a-InGaZnO (In:Ga:Zn = 3:2:1), Zn atom (neighbours O at 1.95, 1.98, 2.16 and 2.28 Å; H at 1.77 Å; nearest metal In at 3.10 Å; 1.77 Å from the defect) at interstitial H (charge -1; as H on metal; nearest metals Zn at 1.8 Å, In at 1.8 Å, In at 2.7 Å, Zn at 3.3 Å and Zn at 3.3 Å) by LAK ΔSCF on r²SCAN geometries (remark: not checked against measurements; a learned potential made the glass; usually not the lowest form at this charge; without the cell's charged background, about 0.2 eV higher per unit of positive charge) => Zn 2p XPS binding energy shift vs. the mean over Zn atoms in the defect-free film -0.24 eV
amorphous Ga-Zn oxide (Ga:Zn = 1:5), Zn atom (neighbours O at 1.93, 1.95 and 2.03 Å; H at 1.64 Å; nearest metal Zn at 2.58 Å; 1.64 Å from the defect) at interstitial H (charge -1; as H on metal; nearest metals Zn at 1.6 Å, Zn at 1.7 Å, Zn at 3.1 Å, Zn at 3.5 Å and Ga at 3.5 Å) by HSE06 ΔSCF on r²SCAN geometries (remark: not checked against measurements; a learned potential made the glass; usually not the lowest form at this charge; includes a lasting rearrangement of the glass; without the cell's charged background, about 0.2 eV higher per unit of positive charge) => Zn 2p XPS binding energy shift vs. the mean over Zn atoms in the defect-free film -0.01 eV
amorphous Al₂O₃ on an amorphous InGaZnO₄ substrate, Zn atom (bonded to 1 H at 1.63 Å and 3 O at 1.97 to 2.03 Å; bonded to the added H; 5.9 Å into the amorphous InGaZnO4 from the interface) at an O vacancy with added 2 H (charge +2; 6.8 Å into the amorphous InGaZnO4 from the interface) in a stack by HSE06 ΔSCF (remark: atoms' shifts narrowly missed their lab check; one small model of the interface; includes a wider rearrangement of the stack; atoms move off their sites) => Zn 2p chemical shift from the average binding energy in the bulk-like region of the amorphous InGaZnO₄ in the absence of the defect 0.78 eV
a-In-Zn-O (cation ratio In:Zn = 1:1), nearest metal to an H on metal at an O vacancy holding one H (charge +1) by r²SCAN ΔSCF (remark: not checked against measurements; a learned potential made the glass; without the cell's charged background, about 0.2 eV higher per unit of positive charge; some sites aren't minima in HSE06; some sites include a lasting rearrangement of the glass) => Zn 2p ⟨ΔEb⟩ over 14 Zn sites (zero at the mean Zn binding energy of the film without defects) 0.36 eV, Zn 2p BE shift vs. the defect-free film's Zn mean (lowest of 14 Zn sites) 0.10 eV, Zn 2p core-level binding energy shift relative to the Zn average in the defect-free film (maximum over 14 sites where the atom is Zn) 1.01 eV
a-Ga-Zn-O (cation ratio Ga:Zn = 1:2), Zn atom (neighbours O at 1.93, 1.95, 1.97 and 2.06 Å; nearest metal Zn at 2.98 Å; 2.24 Å from the defect) at an O vacancy (charge +2; the missing O was bonded to 1 Ga and 3 Zn; nearest metals Ga at 1.8 Å, Zn at 2.2 Å, Zn at 2.3 Å, Zn at 2.3 Å and Zn at 3.1 Å) by LAK ΔSCF on r²SCAN geometries (remark: not checked against measurements; a learned potential made the glass; without the cell's charged background, about 0.2 eV higher per unit of positive charge) => Zn 2p XPS binding energy shift vs. the mean over Zn atoms in the defect-free film 0.54 eV
amorphous In-Zn oxide (In:Zn = 2:1), Zn atom (neighbours O at 1.94, 1.94, 1.97 and 1.99 Å; nearest metal Zn at 2.94 Å; 3.94 Å from the defect) at an O vacancy (charge +2; the missing O was bonded to 4 In; nearest metals In at 2.4 Å, In at 2.4 Å, In at 2.7 Å, In at 2.9 Å and Zn at 3.6 Å) by LAK ΔSCF on r²SCAN geometries (remark: not checked against measurements; a learned potential made the glass; without the cell's charged background, about 0.2 eV higher per unit of positive charge) => Zn 2p XPS binding energy shift vs. the mean over Zn atoms in the defect-free film 0.06 eV
amorphous Al2O3 on amorphous In3GaZn2O8, Zn atom (bonded to 4 O at 1.87 to 2.01 Å; 2.2 Å from the defect's centre; 2.6 Å into the amorphous In3GaZn2O8 from the interface) at an O vacancy (charge +2; 1.1 Å into the amorphous In3GaZn2O8 from the interface) in a stack by r²SCAN ΔSCF on HSE06 geometries (remark: atoms' shifts narrowly missed their lab check; one small model of the interface; includes a wider rearrangement of the stack) => Zn 2p core-level shift relative to the same atom in the defect-free structure 0.51 eV
amorphous In-Zn oxide (In:Zn = 1:2), Zn atom (neighbours O at 1.92, 1.99 and 2.00 Å; H at 1.75 Å; nearest metal Zn at 3.02 Å; 1.75 Å from the defect) at an O vacancy holding two H (charge 0; as two H on metals; the missing O was bonded to 1 In and 3 Zn; nearest metals Zn at 1.9 Å, Zn at 2.0 Å, In at 2.1 Å, Zn at 2.7 Å and Zn at 2.9 Å) by LAK ΔSCF on r²SCAN geometries (remark: not checked against measurements; a learned potential made the glass) => Zn 2p XPS binding energy shift vs. the mean over Zn atoms in the defect-free film 0.74 eV
amorphous Al₂O₃ on an amorphous InGaZn₄O₇ substrate, added Zn atom (bonded to 4 O at 1.89 to 2.24 Å; 0.2 Å into the amorphous InGaZn4O7 from the interface) at Zn on Al's site (charge -1; 0.2 Å into the amorphous InGaZn4O7 from the interface) in a stack by PBEsol ΔSCF on HSE06 geometries (remark: atoms' shifts narrowly missed their lab check; one small model of the interface) => Zn 2p chemical shift from the average binding energy in the bulk-like region of the amorphous InGaZn₄O₇ in the absence of the defect -0.47 eV, Zn 2p initial-state shift with respect to the average binding energy in the interior of the amorphous InGaZn₄O₇ without the defect -0.71 eV, final-state shift ΔEFS(Zn 2p) vs. the mean line inside a-InGaZn₄O₇ without the defect 0.24 eV
amorphous In-Zn oxide (In:Zn = 1:5), Zn atom (with a share of the trapped electrons; neighbours O at 1.96, 2.02 and 2.04 Å; nearest metal In at 2.55 Å; 2.52 Å from the defect) at an O vacancy holding one H (charge -1; as H on metal; the missing O was bonded to 4 Zn; nearest metals Zn at 1.9 Å, Zn at 1.9 Å, Zn at 2.0 Å, Zn at 2.5 Å and In at 3.0 Å) by LAK ΔSCF on r²SCAN geometries (remark: not checked against measurements; a learned potential made the glass; it may ionize in a larger cell; metals trap two of the electrons, and in HSE06 such forms are almost never as stable as charge +1; without the cell's charged background, about 0.2 eV higher per unit of positive charge) => Zn 2p XPS binding energy shift vs. the mean over Zn atoms in the defect-free film 0.11 eV
a-InGaZnO (In:Ga:Zn = 1:3:6), Zn atom (neighbours O at 1.99, 2.00 and 2.03 Å; H at 1.61 Å; nearest metal Zn at 2.89 Å; 1.61 Å from the defect) at an O vacancy holding one H (charge -1; as H on metal; the missing O was bonded to 2 Ga and 2 Zn; nearest metals Zn at 1.8 Å, Zn at 2.2 Å, Ga at 2.7 Å, Ga at 3.1 Å and Ga at 3.4 Å) by LAK ΔSCF on r²SCAN geometries (remark: not checked against measurements; a learned potential made the glass; it may ionize in a larger cell; metals trap two of the electrons, and in HSE06 such forms are almost never as stable as charge +1; without the cell's charged background, about 0.2 eV higher per unit of positive charge) => Zn 2p XPS binding energy shift vs. the mean over Zn atoms in the defect-free film 0.31 eV
a-Ga-Zn-O (cation ratio Ga:Zn = 5:1), Zn atom (with a share of the trapped electrons; neighbours O at 1.94, 2.05 and 2.31 Å; nearest metal Ga at 2.49 Å; 3.03 Å from the defect) at interstitial H (charge -1; as a hydroxyl; nearest metals Ga at 2.4 Å, Ga at 2.5 Å, Ga at 2.5 Å, Ga at 2.6 Å and Zn at 2.6 Å) by LAK ΔSCF on r²SCAN geometries (remark: not checked against measurements; a learned potential made the glass; metals trap two of the electrons; includes a lasting rearrangement of the glass; without the cell's charged background, about 0.2 eV higher per unit of positive charge) => Zn 2p XPS binding energy shift vs. the mean over Zn atoms in the defect-free film -0.09 eV